{"formula": "stepped Si(001)-2x1:H surface, SB steps, rebonded edge structure", "case": "reaction SiHCl(g) + H* → SiH2Cl* (insertion in a surface bond) at a surface Si atom that is rebonded to a step, A = 4.73 nm² per surface cell", "xc": "HSE06-D3(BJ)//r²SCAN+rVV10 with a ωB97M-V cluster correction", "remark": "not checked against measurements", "adsorption energy before reaction (negative if bound) [eV]": -0.59}